Simulation summary

According to ωB97M-V//r2SCAN+rVV10, the reaction Hf* + F* + HNMe2(g) → Hf(NMe2)* + HF(g) at a top Hf atom (originally bonded to already come out onto the surface, 6.3 Å from its site, and has 6 F) on F-terminated m-HfO$_2$($\bar{1}$11) (18.3 F nm⁻²) (with surface reconstruction, 1.31 nm² surface cell) (remark: not checked against measurements; the surface has many rebuilt forms, and lower ones may exist; the surface is metastable, as it has a lower form) has an energy of reaction for ligand uptake of 0.94 eV. According to r2SCAN+rVV10 on rescaled PBEsol geometries, adsorbed Cl* on the (100) facet of copper (Cu) (Fm$\bar{3}$m, cubic) ((9 $\bar{1}$ 1) vicinal without reconstruction, 11.4 Å wide terraces separated by steps running along [011], Cl–Cl spacing 7.6 Å parallel to the steps) (remark: not checked against measurements) has a step binding energy (most stable step site vs. most stable terrace site, positive if the step is favored) of 0.11 eV, a change in step energy per unit length on moving Cl from the terrace to the step of -15 meV/Å, a base-10 logarithm of the occupation of the most favourable step site relative to the most favourable terrace site (dilute Boltzmann approximation, 25 °C) of 1.9, a base-10 logarithm of the occupation of the most favourable step site relative to the most favourable terrace site (dilute Boltzmann approximation, 200 °C) of 1.2 and a base-10 logarithm of the occupation of the most favourable step site relative to the most favourable terrace site (dilute Boltzmann approximation, 400 °C) of 0.8. At the r2SCAN+rVV10 level, La-substituted wurtzite AlN (16.7% cation-site substitution) ((0001) film, -3% biaxial strain, one Al$_{40}$La$_8$N$_{48}$ SQS) (remark: this method missed its lab check) shows an ε$_∞$ perpendicular to c of 5.13 and an ε∞ (E ∥ c) of 5.34. At the optB88-vdW//r2SCAN+rVV10 level, the reaction MoCl5 → MoCl4* + Cl* at a full inhibitor layer of butanethiol (bound by BuSH + OH* → C4H9S* + H2O; 2.7 per nm²) on OH-terminated amorphous TiO$_2$ (4.1 OH nm⁻²) (cell footprint 1.46 nm²) (remark: not checked against measurements; from a constrained structure, not a true saddle; one patch of a glass that a learned potential made) shows an apparent activation energy relative to the separated reactants of -0.59 eV, a barrier height measured from the adsorbed state of 1.08 eV and a shift of the transition-state energy by the inhibitor, inhibited less uninhibited surface, each at its best site of 0.70 eV. At the ωB97M-V//PBE0-D3(BJ) level, the gas-phase reaction BiH2(vinyl) → BiH2 + vinyl (remark: not checked against measurements) shows a ΔH$_{diss}$(298 K) of the bond of 232.0 kJ/mol, a ΔG$_r$ at 298 K and 1 bar of 184 kJ/mol, a ΔG$_r$ at 500 K and 1 bar of 151 kJ/mol and a ΔG$_r$ at 700 K and 1 bar of 118 kJ/mol. At the ωB97M-V//ωB97X-D3(BJ) level, the gas-phase dissociation Mo(NtBu)H2⁺ → Mo(NtBu)H + H⁺ (remark: not checked against measurements) shows an energy of dissociation at 0 K of 9.46 eV. According to r2SCAN ΔSCF on r2SCAN+rVV10 geometries, an O atom (bonded to H and C; donating an H bond to O) of intact adsorbed acetic acid on dried a-SiO$_2$ with strained, exposed Si atoms and 1.4 free OH groups per nm² (surface coverage 0.69 nm⁻²) (remark: not checked against measurements; one small patch, and a learned potential made the glass; the surface is metastable, as it has a lower form; at best metastable, as a reacted form is lower) has a binding-energy shift ΔE$_b$ of the O 1s photoemission peak, taking O attached to both H and C in gas-phase AcOH as zero of 0.21 eV, an initial-state part of the O 1s shift (relative to O bonded to H and C in gaseous AcOH) of 1.54 eV and a final-state (screening) part of the O 1s shift (relative to O bonded to H and C in gaseous AcOH) of -1.33 eV. At the DFT-r2SCAN level, m-ZrO$_2$ (102) twin boundary (remark: not checked against measurements) shows a σ$_{GB}$ (grain boundary energy) of 0.981 J m-2 and a ΔV/A of 0.29 Å. At the DD-r2SCAN + one-dimensional multiphonon theory with HSE06 coupling level, a nitrogen–silicon divacancy in beta-silicon nitride (N site, CN = 3 (Si), d$_{avg}$ = 1.73 Å, M = 3 μB (q = +2), 2 μB (q = +1)) (remark: the same atoms are lower as another defect; the spin is unsure; a real capture probably passes through an excited state; from an extrapolated curve; such values missed their lab check badly, and real capture can be far faster) shows a hole capture cross-section σ$_p$ at 300 K via direct multiphonon emission, defect charge q = +1 before capture of 1.6e-18 cm². According to PBEsol (partly with r2SCAN force constants) + T-matrix and Boltzmann transport, Ge on the Ga site in indium gallium zinc oxide (ZnInGaO$_4$) (R3m, rhombohedral) (ordered cell, defect charge +1, defect density 1e20 cm⁻³, scattering by free carriers not included) (remark: the same calculation in r2SCAN missed its lab check on dopants that give free carriers; the defect's scattering is probably a little low; the real, disordered material conducts heat much less well) has a mean inverse phonon lifetime at 0.5 THz from defect-induced force-constant changes alone of 0.0025 ns⁻¹, a mean inverse phonon lifetime at 1 THz from defect-induced force-constant changes alone of 0.034 ns⁻¹, a mean inverse phonon lifetime at 1.5 THz from defect-induced force-constant changes alone of 0.15 ns⁻¹, a mean inverse phonon lifetime at 2 THz from defect-induced force-constant changes alone of 0.56 ns⁻¹, a mean inverse phonon lifetime at 3 THz from defect-induced force-constant changes alone of 8.0 ns⁻¹ and a mean inverse phonon lifetime at 4 THz from defect-induced force-constant changes alone of 8.8 ns⁻¹. At the RPBE ΔSCF on r2SCAN+rVV10 geometries level, a Cl atom (bonded to 3 Ru of the surface) of reacted TiCl4 (split into Cl3Ti (on O and Ru) and Cl (on Ru)) on Ru(0001)-p(2×2)-O (θ = 1/4, hcp sites) (surface coverage 0.99 nm⁻²) (remark: not checked against measurements; other products may be lower) shows a Cl 2p3/2 binding energy shift relative to Cl bonded to Ti in gas-phase TiCl$_4$ (work function of the adsorbate-free surface added) of -2.06 eV. According to DFT-HSE06, freestanding 1T-HfSe$_2$ monolayer with one Au adatom (remark: not checked against measurements) has a neutral defect formation energy referenced to fcc Au of 2.06 eV. At the ωB97M(2)//PBE0-D3(BJ) level, the gas-phase reaction GeCl2(NH2)2 → GeCl2(NH2) + NH2 (remark: not checked against measurements) shows a ΔH$_{diss}$(298 K) of the bond of 366.4 kJ/mol. According to B2GP-PLYP-D3(BJ)//ωB97X-D3(BJ), dissociative electron attachment to gas-phase SnFCl$_3$ yielding SnFCl$_2$⁻ + Cl (remark: not checked against measurements) has a 0 K thermochemical threshold energy of -0.64 eV. According to r2SCAN-D4/SMD//B3LYP-D4, the aqueous oxidation of the Si-H bond of Si(OSiH3)(SiH3)2-H (a cluster model of silicon's native oxide) by HO2⁻ (3 further explicit waters, etchant at 1 mol/L, multistep oxidation) (remark: this method missed its lab check; the change with temperature is unreliable) has a log10 of the per-bond transition state theory rate in s⁻¹ at 80 °C in 1 M etchant of 8.1. According to r2SCAN on r2SCAN+rVV10 geometries, one Cl2 molecule in phosphosilicate glass with one P to eight Si (modelled as Si32P4O74) (at one cell's bottleneck, centred 2.1 Å from the nearest atom of the undisturbed glass, closest contact Cl to O 2.73 Å) (remark: not checked against measurements; the glass is a bond-switching model; what the saddle joins is unconfirmed; the top is approximate, as no saddle converged) has an E$_a$ for permeation (highest transition state on the easiest route through the glass vs. the free gas) of 1.56 eV and an overall diffusion barrier along the optimal minimum-energy path (MEP) through the glass, referenced to the lowest-energy site of 1.65 eV. According to HISS, a Si dangling bond (backed by two Si and one O) near the interface of HfO2/SiO2 on Si(001) (0.5 Å into the Si from interface 4, the lower (001) face of Si against SiO2, total charge +1, reaction: Si-H → bare Si + H in a nearby bond) (remark: one path at one site in one model; the same calculation in HSE06 missed its lab check) has an activation energy for the reverse reaction, E$_a$,r of 1.04 eV. According to rev-vdW-DF2, SiBrN(CH$_3$)$_2$/t-MoSi$_2$(112) (Si-terminated) (remark: this method missed its lab check) has a ΔE$_{form}$ against gas-phase CH$_4$, NH$_3$, SiH$_4$, HBr and H$_2$ of -0.59 eV. According to harmonic transition-state theory on rev-vdW-DF2, the reaction AlClI* → AlI* + Cl* on Al/Co-terminated CoAl(110) (remark: this method missed its lab check on barriers; the barrier may be far too high, as the path may not begin at the reactant's lowest pose) has a log10(k$_{rev}$/s⁻¹) at 300 °C, per site at unit coverages of 8.5. According to HSE06-D3//r2SCAN+rVV10, TaF5 adsorbed on fluorinated α-Al2O3(0001), with 15.3 bridging F per nm² (coverage 0.73 per nm², intact) (remark: not checked against measurements; counts from the monomer, though the vapour can be largely dimers) has an E$_{slab}$+ads − E$_{slab}$ − E$_{ads}$,free of -0.37 eV. At the harmonic transition-state theory on rev-vdW-DF2 level, Rh(CH$_2$CHCH$_2$)(CO)$_2$_ads + H_ads → Rh(CO)$_2$_ads + CH$_3$CHCH$_2$_ads over MnP-type RhSi(011) with Si termination (cell axes b < a < c) (remark: this method missed its lab check on barriers; only an estimate, as no saddle converged) shows a log10 of the forward rate constant in s⁻¹ at 200 °C, per site at unit coverages of 9.5, a log10 of the forward rate constant in s⁻¹ at 300 °C, per site at unit coverages of 10.2, a log10 of the forward rate constant in s⁻¹ at 400 °C, per site at unit coverages of 10.7 and a log10(k$_{rev}$/s⁻¹) at 300 °C, per site at unit coverages of 5.5. At the PBEsol on HSE06 geometries level, C on the O site in cassiterite (stannic oxide) (charge -1, spin 1/2, about C2v symmetry, nucleus: Sn with 6 O at 1.99 to 2.08 Å, 4.72 Å from the atom with the most spin) shows a local spin population from Voronoi analysis of -0.001 electrons. At the RPBE on rescaled r2SCAN geometries level, one C atom captured by the Cu monovacancy in copper dialuminide (CuAl$_2$) (I4/mcm, tetragonal) (C neighboring 5 Al, incl. Cu vacancy formation, μ_C from CH$_4$ with H$_2$ as product, μ_Cu from pure Cu) (remark: not checked against measurements) shows an E$_{sol}$ (no ZPE) of 3.30 eV and a solution energy E$_{sol}$ with r²SCAN ZPE of 2.75 eV. At the a collision-limit estimate on CCSD(T)//PBE0-D3(BJ) level, the gas-phase reaction HfCl3(NEt2) → HfCl2(NEt2) + Cl (remark: not checked against measurements) shows an upper bound on log10(k∞/s⁻¹) at 200 °C of -39.3, an upper bound on log10(k∞/s⁻¹) at 300 °C of -29.5 and an upper bound on log10(k∞/s⁻¹) at 400 °C of -22.5.